Simulation summary

K2ScRuO6 (Fm-3m), neutral Sc-on-K antisite, 40-atom cell
functional: r²SCAN
mean density of states in a window of roughly ±0.4 eV centred on E_F: 0.459 states/eV per atom

MoCr, (110) film, about 10 Å thick, with W for the outermost Cr
functional: HSE06
calculated E_g: 0.00 eV